Simulation summary

Task: estimate the DFT (r2SCAN) result for an O atom (bonded to 3 Ga; 2.70 Å from the defect) at interstitial H (charge +1; as a hydroxyl; nearest metals Ga at 2.5 Å, Zn at 2.7 Å, In at 2.8 Å, Ga at 3.4 Å and Ga at 3.4 Å) in amorphous multicomponent oxide with In, Ga and Zn cations in a mole ratio of 1:3:2 (remark: not checked against measurements; a learned potential made the glass; without the cell's charged background, about 0.2 eV higher per unit of positive charge; with the core hole its sign may differ).
Answer: O 1s binding energy shift in the initial-state approximation, relative to the O mean in the pristine film 0.67 eV and initial-state chemical shift of the O 1s XPS binding energy from the same atom's defect-free value -0.07 eV

Task: estimate the optB88-vdW//rev-vdW-DF2 result for the elementary step CH$_3$C(C)CCH$_2$* + * → CH$_3$CC* + CH$_2$C* on Ru(0001) (remark: the same calculation in rev-vdW-DF2 missed its lab check).
Answer: E$_{TS}$ − E$_{IS}$, with the adsorbed reactant as initial state 0.92 eV

Q: What does PBEsol on HSE06 geometries give for the F-vacancy pair (F$_{C}$–V$_{Si}$) in 4H-SiC (4H polytype, charge +1, spin 1, on the hexagonal site of Si and the quasi-cubic site of C, about Cs symmetry, nucleus: Si with 4 C at 1.82 to 1.90 Å, 1.82 Å from the atom with the most spin)?
A: The Voronoi spin population of the atom is 0.019 electrons.

Task: estimate the RPBE-D3//r²SCAN+rVV10 result for Sn(NMe2)4 adsorbed on bare Si0.5Ge0.5(100), with buckled dimers (p(2×2)) (undissociated, 0.82 molecules/nm²) (remark: the same calculation in r2SCAN+rVV10 missed its lab check; one random arrangement of the alloy; at best metastable, as a reacted form is lower in r2SCAN+rVV10).
Answer: E$_{ad}$ (negative values indicate attraction to the surface) -1.37 eV

Task: estimate the HSE06-D3(BJ)//r²SCAN+rVV10 result for the etch step (*Si)SiCl3 + HCl(g) → *SiH + SiCl4(g) (HCl breaking the last Si-Si back bond; once the site has reacted with 2 HCl) on dimer-reconstructed Si(100)-(2×1) surface with each dimer atom capped by one H (periodic surface cell, 1.18 nm² in area) (remark: not checked against measurements; other bonds change too).
Answer: reaction energy from the separated reactants to the separated products -0.65 eV and reaction energy before product desorption, relative to the separated reactants 0.52 eV

Q: What does CCSD(T)//ωB97X-D3(BJ) give for the gas-phase dissociative ionization e⁻ + Co(allyl)(CO) → Co(allyl) + CO⁺ + 2 e⁻ (remark: not checked against measurements)?
A: The thermodynamic threshold energy at 0 K is 16.01 eV.

Q: What does binary-encounter-Bethe (BEB) theory on Hartree-Fock orbitals with an ωB97M-V threshold give for gaseous SeCl3 (name: selenium trichloride) (remark: not checked against measurements)?
A: The Maxwellian EII rate coefficient at kT_e = 2 eV is 2.4e-16 m³/s, the Maxwellian EII rate coefficient at kT_e = 3 eV is 2.3e-15 m³/s, the Maxwellian EII rate coefficient at kT_e = 5 eV is 1.6e-14 m³/s and the Maxwellian EII rate coefficient at kT_e = 10 eV is 8.9e-14 m³/s.

Q: What does BEEF-vdW on rev-vdW-DF2 geometries give for an ordered monolayer of the thiol C6H5F9S (R-SH → RS* + H*, R = 1H,1H,2H,2H-perfluorohexyl, H* on a surface anion) on pristine ($\bar{1}$11) facet of monoclinic-phase HfO$_2$ (3.44 molecules/nm², 3 per cell) (remark: not checked against measurements; protons moved, so the layer isn't quite the equation's product)?
A: The energy change per molecule on reaction of the gas with the uncoated surface (negative if energy is released) is -1.43 eV.

Task: estimate the PBE0-D3(BJ)//ωB97X-D3(BJ) result for the gas-phase ion-pair formation e⁻ + AlMe2(vinyl) → AlMe(vinyl)⁺ + CH3⁻ + e⁻ (remark: not checked against measurements).
Answer: thermodynamic threshold energy at 0 K 9.73 eV

Q: What does rev-vdW-DF2 give for the reaction CH3NHCH* → CH3NHC* + H* on Al/Co-terminated CoAl(110) (remark: not checked against measurements)?
A: The ΔE$_r$ (each adsorbed species calculated separately) is -0.98 eV.

Q: What does ωB97M-V//r²SCAN+rVV10 give for Mo(CO)6 adsorbed on SiO$_2$ (amorphous, 4.1 surface F per nm²) (1.45 nm² of surface per supercell) (remark: not checked against measurements; one patch of a glass that a learned potential made; the slab has a lower form)?
A: The energy of molecular adsorption, with negative values meaning bound is -0.68 eV.

Task: estimate the HSE06//r²SCAN+rVV10 result for the removal of one surface atom as H2O(g) on H-adsorbed a-InGaZnO$_4$ (surface density 12.0 H nm⁻², no preadsorbed species) (periodic surface cell, 1.16 nm² in area) (remark: not checked against measurements; a rebuilt layer, which a real surface needn't reach; an upper bound; one patch of a glass that a learned potential made).
Answer: minimum removal energy over the sites sampled, any ligands coming from the surface 1.02 eV